According to HSE06 hybrid DFT, hexagonal BiCuYb [P63/mmc] has a calculated band gap of 0.00 eV.
At the GGA-PBE level, tetragonal copper manganese antimonide (MnCuSb) [P4/nmm] shows a largest atomic moment of 2.31 μB, a magnetisation of 0.00 T, a size of the spin polarisation at Fermi level of 0.0 % and a lead of parallel spins over the best other order of -13 meV per magnetic atom. Experiment gives MnCuSb (cubic, F-43m) an ordered moment of 3.9 μB (for Mn, 4.2 K).
According to r2SCAN meta-GGA, TlAlF4 [C2/c] has an electronic permittivity by r2SCAN of 2.77.
According to GGA-PBE, tetragonal Pt8WMg [P4/m] has a formation energy of -0.30 eV/atom.
According to HSE06 hybrid DFT, rhombohedral NiS2H2 [R-3] has a calculated band gap of 2.24 eV.
According to r2SCAN+rVV10, KH4F5 [C2221] has a density of 1.85 g/cm³, an energy above competing phases of 29 meV/atom and a cohesive energy of 3.47 eV/atom. As measured, KH4F5 (scheelite type, I41/a) has a density of 1.7 g/cm³ (single crystal, X-ray density, single-crystal X-ray diffraction).
At the r2SCAN+U+rVV10 level, rhombohedral Mo2WOs2Cl15 [R32] (remark: the magnetic order is undecided) shows a magnetic moment of 0.15 μB/atom.
According to r2SCAN meta-GGA, Na2Li3(N3)5 [C2/m] has a volume of 11.9 Å³/atom.